Computed values

Calculations on Ca3LaAs3 (space group R3c) with r2SCAN+rVV10 (remark: the crystal is unstable) yield an energy to give off solid As of 3.20 eV per As atom.